DFT results

| Crystal | System | Theory | Remark | Result |
|---|---|---|---|---|
| unmodified MgO (100) surface | ordered monolayer of the alcohol C18H38O (R-OH → RO* + H*, R = octadecyl, H* on a surface anion) | r2SCAN+rVV10 on rev-vdW-DF2 geometries | not checked against measurements; a small difference, which magnifies errors; at one density or more, protons moved, so the layer isn't quite the equation's product | ΔE per added molecule (3.25 → 3.79 molecules/nm², ΔE < 0 favorable) -1.6 eV; ΔE per added molecule (3.79 → 4.55 molecules/nm², ΔE < 0 favorable) -3.3 eV |
| bare hexagonal La2O3(0001) | ordered monolayer of the thiol C6H6S (R-SH → RS* + H*, R = phenyl, H* on a surface anion) | rev-vdW-DF2 | not checked against measurements; a small difference, which magnifies errors; at one density or more, includes a rearrangement of the surface | ΔE per added molecule (2.99 → 3.74 molecules/nm², ΔE < 0 favorable) -2.6 eV; ΔE per added molecule (3.74 → 4.99 molecules/nm², ΔE < 0 favorable) 0.0 eV |